DFT results

crystal	space group	case	functional	near-Fermi-level density of states (DOS, window half-width ≈ 0.4 eV) [states/eV per atom]	net spin magnetisation per cell [Bohr magnetons]	largest local spin magnetic moment μ_spin [Bohr magnetons]
lacunar spinel GaMo4S8	F-43m, No. 216	W_Mo, 25% W doping	LDA	0.524	0.000	0.000